DFT results

Q: What does r²SCAN+rVV10 give for the band of the symmetric C-H stretch of CH3 bonded to Si (3 modes per cell) at the reacting site before the step O-SiMe3* + [AlMe2(OiPr)]2 → O-Al2Me3(OiPr)2* + SiMe4 (earlier: SiMe3(NMe2) binds at O-H and loses NMe2 as HNMe2) on α-cristobalite SiO2(101) surface with 4.9 single silanol groups per nm² (1.6 nm² cell)?
A: The mean bond length ⟨r⟩ of the stretching bonds is 1.095 Å and the interatomic force constant along the bond axis, from the Cartesian Hessian is 30.0 eV/Å².